DFT results

At the PET-OMat-S (machine-learned potential) level, RhNi2Ag (P3m1) shows an average volume per atom of 13 A^3/atom.
According to DFT-PBEsol, Bi4AsO4I (C2/m) (+1.5% uniaxial strain along [100]) has an average volume per atom of 20 A^3/atom.
At the DFT-PBEsol level, Al₃N₆Sc₂Y (No. 5) shows an average volume per atom of 10 A^3/atom.
At the GFN1-xTB (tight binding) level, Al₇As₆P (No. 146) shows an average volume per atom of 22 A^3/atom.